First-principles data

Task: estimate the rVV10 result for PtTiTe3S in P3m1 (on the lattice of PtPdTe3S).
Answer: density of states within about 0.2 eV of the Fermi level 0.660 states/eV per atom, spin polarisation near the Fermi level 66.17 % and largest spin moment on one atom 0.348 μB

Q: What does AM05 give for AgNiTe2 in R-3m?
A: The density of states within about 0.2 eV of the Fermi level is 0.573 states/eV per atom and the mean Fermi velocity is 6.257 10⁵ m/s.